bare amorphous Al2O3, reaction Hf(NMe2)4 → Hf(NMe2)3* + NMe2* (Hf(NMe2)4 = tetrakis(dimethylamido)hafnium) at a full inhibitor layer of (dimethylamino)trimethylsilane (bound by SiMe3(NMe2) → SiC4H12N* + CH3*; 0.9 per nm²), 1.11 nm² cell | HSE06-D3(BJ)//r2SCAN+rVV10 (remark: not checked against measurements; one patch of a glass that a learned potential made) | reaction energy with the products still adsorbed, referenced to the separated reactants: -0.76 eV
α-cristobalite SiO2(101) with 4.9 NH2 per nm², reaction N-H* + RuO4 → N-RuO3(OH)*, 1.63 nm² cell | r2SCAN+rVV10 (remark: not checked against measurements; the slab has a lower form; the surface is metastable, as it has a lower form) | reaction energy from the separated reactants to the adsorbed products, with the surface annealed: 0.32 eV
the reaction BH3* + Cl* → BH2* + HCl* on Cu(111) | RPBE//rev-vdW-DF2 (remark: not checked against measurements) | reaction energy E_rxn, non-interacting separate adsorbates: 1.17 eV
clean Ge(001)-2×1, reaction 2 P (top layer) → P2(g) + a dimer vacancy (desorption of a group V dimer) at the two atoms of one dimer (bare P and bare P), 2.56 nm² cell | RPBE//r2SCAN+rVV10 (remark: not checked against measurements) | reaction energy with products at infinite separation: 2.71 eV
amorphous HfO2 with 6.7 OH per nm², reaction MoO2Cl2 → MoO2Cl* + Cl* at a full inhibitor layer of butylphosphonic acid (bound by BuPO3H2 + OH* → PC4H10O3* + H2O; 3.3 per nm²), 1.19 nm² cell | rev-vdW-DF2//r2SCAN+rVV10 (remark: not checked against measurements; one patch of a glass that a learned potential made) | reaction energy with the products still adsorbed, referenced to the separated reactants: -0.52 eV
the reaction Mo(HI)(NH)I3* → Mo(NH)I3* + HI* on Mo/N-terminated β-Mo2N(001) | r2SCAN+rVV10//rev-vdW-DF2 (remark: this method puts whole depositions too far uphill; the program warned about an electronic state) | reaction energy E_rxn, non-interacting separate adsorbates: -0.40 eV
CH3C* dissociation into CH3* and C* on the Si-terminated Mo3Si(110) surface | r2SCAN+rVV10//rev-vdW-DF2 (remark: not checked against measurements) | reaction energy E_rxn, non-interacting separate adsorbates: 0.78 eV
the reaction Co(iPr-amd)2* → Co(iPr-amd)* + iPr-amd* on Co/Si-terminated CoSi(100), iPr-amd: N,N'-diisopropylacetamidinate | rev-vdW-DF2 (remark: this method puts whole depositions too far uphill; close to its periodic image, so may depend on the cell's size) | reaction energy E_rxn, non-interacting separate adsorbates: -0.84 eV